Computed values

Task: estimate the HSE06 (partly with r2SCAN force constants) + T-matrix and Boltzmann transport result for Mn on C's site in 3C-SiC in F-43m (charge +2, 3 unpaired electrons, Mn relaxed off the site, like an interstitial beside a vacancy, no free-carrier scattering, 1e20 defects/cm³) (remark: the same calculation in r2SCAN missed its lab check on dopants that give free carriers; leaves out scattering by the defect's spin or reorientation; from a small supercell, whose images affect the defect strongly).
Answer: ⟨τ_ph-def⁻¹⟩ at 2 THz (mass difference only) 0.17 ns⁻¹, ⟨τ_ph-def⁻¹⟩ at 3 THz (mass difference only) 1.0 ns⁻¹, ⟨τ_ph-def⁻¹⟩ at 4 THz (mass difference only) 4.4 ns⁻¹, ⟨τ_ph-def⁻¹⟩ at 6 THz (mass difference only) 56 ns⁻¹, ⟨τ_ph-def⁻¹⟩ at 8 THz (mass difference only) 120 ns⁻¹ and ⟨τ_ph-def⁻¹⟩ at 12 THz (mass difference only) 44 ns⁻¹

Task: estimate the HSE06 (partly with r2SCAN force constants) + T-matrix and Boltzmann transport result for a substitutional iron atom in diamond (C) (neutral charge state, defect density 1×10²⁰ cm⁻³) (remark: the same calculation in r2SCAN missed its lab check; from a small supercell, whose images affect the defect strongly).
Answer: ⟨τ_ph-def⁻¹⟩ at 4 THz (mass difference only) 0.67 ns⁻¹, ⟨τ_ph-def⁻¹⟩ at 6 THz (mass difference only) 4.9 ns⁻¹, ⟨τ_ph-def⁻¹⟩ at 8 THz (mass difference only) 30 ns⁻¹, ⟨τ_ph-def⁻¹⟩ at 12 THz (mass difference only) 380 ns⁻¹, ⟨τ_ph-def⁻¹⟩ at 16 THz (mass difference only) 95 ns⁻¹ and ⟨τ_ph-def⁻¹⟩ at 24 THz (mass difference only) 73 ns⁻¹

Q: What does r2SCAN + T-matrix and Boltzmann transport give for carbon incorporated on the aluminum sublattice in zinc blende AlP (+1 charge state, 1 × 10²⁰ defects per cm³, excluding phonon scattering by free carriers) (remark: this method missed its lab check on dopants that give free carriers)?
A: The ⟨τ_ph-def⁻¹⟩ at 1 THz (mass difference only) is 0.010 ns⁻¹, the ⟨τ_ph-def⁻¹⟩ at 1.5 THz (mass difference only) is 0.054 ns⁻¹, the ⟨τ_ph-def⁻¹⟩ at 2 THz (mass difference only) is 0.19 ns⁻¹, the ⟨τ_ph-def⁻¹⟩ at 3 THz (mass difference only) is 1.3 ns⁻¹, the ⟨τ_ph-def⁻¹⟩ at 4 THz (mass difference only) is 6.7 ns⁻¹ and the ⟨τ_ph-def⁻¹⟩ at 6 THz (mass difference only) is 28 ns⁻¹.

Q: What does HSE06 (partly with r2SCAN force constants) + T-matrix and Boltzmann transport give for tin incorporated on the gallium sublattice in zinc blende GaP (+1 charge state, 1 × 10²⁰ defects per cm³, excluding phonon scattering by free carriers) (remark: the same calculation in r2SCAN missed its lab check on dopants that give free carriers)?
A: The ⟨τ_ph-def⁻¹⟩ at 0.5 THz (mass difference only) is 0.0045 ns⁻¹, the ⟨τ_ph-def⁻¹⟩ at 1 THz (mass difference only) is 0.089 ns⁻¹, the ⟨τ_ph-def⁻¹⟩ at 1.5 THz (mass difference only) is 0.69 ns⁻¹, the ⟨τ_ph-def⁻¹⟩ at 2 THz (mass difference only) is 4.8 ns⁻¹ and the ⟨τ_ph-def⁻¹⟩ at 3 THz (mass difference only) is 33 ns⁻¹.

Task: estimate the PBEsol (partly with r2SCAN force constants) + T-matrix and Boltzmann transport result for Sb on Zn's site in wurtzite ZnO in P63mc (charge +3, no free-carrier scattering, 1e20 defects/cm³) (remark: the same calculation in r2SCAN missed its lab check on dopants that give free carriers; the change in the bonds probably reaches beyond the atoms calculated).
Answer: ⟨τ_ph-def⁻¹⟩ at 1.5 THz (mass difference only) 1.2 ns⁻¹, ⟨τ_ph-def⁻¹⟩ at 2 THz (mass difference only) 6.9 ns⁻¹, ⟨τ_ph-def⁻¹⟩ at 3 THz (mass difference only) 21 ns⁻¹ and ⟨τ_ph-def⁻¹⟩ at 4 THz (mass difference only) 15 ns⁻¹

Task: estimate the PBEsol (partly with r2SCAN force constants) + T-matrix and Boltzmann transport result for indium incorporated on the germanium sublattice in zinc blende Ge₀.₅Si₀.₅ (ordered cell, defect charge -1, defect density 1e20 cm⁻³, scattering by free carriers not included) (remark: the same calculation in r2SCAN missed its lab check on dopants that give free carriers; the real, disordered material conducts heat much less well).
Answer: ⟨τ_ph-def⁻¹⟩ at 0.5 THz (mass difference only) 0.0042 ns⁻¹, ⟨τ_ph-def⁻¹⟩ at 1 THz (mass difference only) 0.080 ns⁻¹, ⟨τ_ph-def⁻¹⟩ at 1.5 THz (mass difference only) 0.61 ns⁻¹, ⟨τ_ph-def⁻¹⟩ at 2 THz (mass difference only) 5.6 ns⁻¹, ⟨τ_ph-def⁻¹⟩ at 3 THz (mass difference only) 20 ns⁻¹ and ⟨τ_ph-def⁻¹⟩ at 4 THz (mass difference only) 14 ns⁻¹

Task: estimate the r2SCAN + T-matrix and Boltzmann transport result for iron incorporated on the gallium sublattice in GaInZnO₄ in #160 (chemically ordered model, uncharged defects at 1E20/cm³, 5 unpaired e⁻ per defect) (remark: this method missed its lab check; leaves out scattering by the defect's spin or reorientation; the real, disordered material conducts heat much less well).
Answer: ⟨τ_ph-def⁻¹⟩ at 0.5 THz (mass difference only) 0.00022 ns⁻¹, ⟨τ_ph-def⁻¹⟩ at 1 THz (mass difference only) 0.0035 ns⁻¹, ⟨τ_ph-def⁻¹⟩ at 1.5 THz (mass difference only) 0.018 ns⁻¹, ⟨τ_ph-def⁻¹⟩ at 2 THz (mass difference only) 0.055 ns⁻¹, ⟨τ_ph-def⁻¹⟩ at 3 THz (mass difference only) 0.11 ns⁻¹ and ⟨τ_ph-def⁻¹⟩ at 4 THz (mass difference only) 0.56 ns⁻¹

Task: estimate the HSE06 (partly with r2SCAN force constants) + T-matrix and Boltzmann transport result for Mg on B's site in cubic BAs in F-43m (charge -1, no free-carrier scattering, 1e20 defects/cm³) (remark: the same calculation in r2SCAN missed its lab check on dopants that give free carriers).
Answer: ⟨τ_ph-def⁻¹⟩ at 1.5 THz (mass difference only) 0.0071 ns⁻¹, ⟨τ_ph-def⁻¹⟩ at 2 THz (mass difference only) 0.024 ns⁻¹, ⟨τ_ph-def⁻¹⟩ at 3 THz (mass difference only) 0.15 ns⁻¹, ⟨τ_ph-def⁻¹⟩ at 4 THz (mass difference only) 0.75 ns⁻¹, ⟨τ_ph-def⁻¹⟩ at 6 THz (mass difference only) 2.0 ns⁻¹ and ⟨τ_ph-def⁻¹⟩ at 8 THz (mass difference only) 0.52 ns⁻¹

Task: estimate the PBEsol (partly with r2SCAN force constants) + T-matrix and Boltzmann transport result for Si on Ga's site in beta-Ga2O3 in C2/m (tetrahedral Ga site, charge +1, no free-carrier scattering, 1e20 defects/cm³) (remark: the same calculation in r2SCAN missed its lab check on dopants that give free carriers).
Answer: ⟨τ_ph-def⁻¹⟩ at 1.5 THz (mass difference only) 0.16 ns⁻¹, ⟨τ_ph-def⁻¹⟩ at 2 THz (mass difference only) 0.60 ns⁻¹, ⟨τ_ph-def⁻¹⟩ at 3 THz (mass difference only) 3.3 ns⁻¹, ⟨τ_ph-def⁻¹⟩ at 4 THz (mass difference only) 14 ns⁻¹ and ⟨τ_ph-def⁻¹⟩ at 6 THz (mass difference only) 30 ns⁻¹

Task: estimate the HSE06 (partly with r2SCAN force constants) + T-matrix and Boltzmann transport result for tantalum incorporated on the gallium sublattice in α-GaN (+2 charge state, 1 × 10²⁰ defects per cm³, excluding phonon scattering by free carriers) (remark: the same calculation in r2SCAN missed its lab check on dopants that give free carriers; from a small supercell, whose images affect the defect strongly).
Answer: ⟨τ_ph-def⁻¹⟩ at 1 THz (mass difference only) 0.12 ns⁻¹, ⟨τ_ph-def⁻¹⟩ at 1.5 THz (mass difference only) 0.77 ns⁻¹, ⟨τ_ph-def⁻¹⟩ at 2 THz (mass difference only) 3.4 ns⁻¹, ⟨τ_ph-def⁻¹⟩ at 3 THz (mass difference only) 60 ns⁻¹, ⟨τ_ph-def⁻¹⟩ at 4 THz (mass difference only) 92 ns⁻¹ and ⟨τ_ph-def⁻¹⟩ at 6 THz (mass difference only) 33 ns⁻¹

Task: estimate the HSE06 (partly with r2SCAN force constants) + T-matrix and Boltzmann transport result for lead incorporated on the aluminum sublattice in α-Al₂O₃ in #167 (+1 charge state, 1 × 10²⁰ defects per cm³, excluding phonon scattering by free carriers) (remark: the same calculation in r2SCAN missed its lab check on dopants that give free carriers).
Answer: ⟨τ_ph-def⁻¹⟩ at 2 THz (mass difference only) 6.4 ns⁻¹, ⟨τ_ph-def⁻¹⟩ at 3 THz (mass difference only) 140 ns⁻¹, ⟨τ_ph-def⁻¹⟩ at 4 THz (mass difference only) 490 ns⁻¹, ⟨τ_ph-def⁻¹⟩ at 6 THz (mass difference only) 75 ns⁻¹, ⟨τ_ph-def⁻¹⟩ at 8 THz (mass difference only) 67 ns⁻¹ and ⟨τ_ph-def⁻¹⟩ at 12 THz (mass difference only) 42 ns⁻¹

Q: What does r2SCAN + T-matrix and Boltzmann transport give for iodine incorporated on the arsenic sublattice in cubic GaAs (+2 charge state, 1 × 10²⁰ defects per cm³, excluding phonon scattering by free carriers) (remark: this method missed its lab check on dopants that give free carriers)?
A: The ⟨τ_ph-def⁻¹⟩ at 0.5 THz (mass difference only) is 0.0063 ns⁻¹, the ⟨τ_ph-def⁻¹⟩ at 1 THz (mass difference only) is 0.13 ns⁻¹, the ⟨τ_ph-def⁻¹⟩ at 1.5 THz (mass difference only) is 1.2 ns⁻¹, the ⟨τ_ph-def⁻¹⟩ at 2 THz (mass difference only) is 10 ns⁻¹, the ⟨τ_ph-def⁻¹⟩ at 3 THz (mass difference only) is 6.2 ns⁻¹ and the ⟨τ_ph-def⁻¹⟩ at 4 THz (mass difference only) is 3.4 ns⁻¹.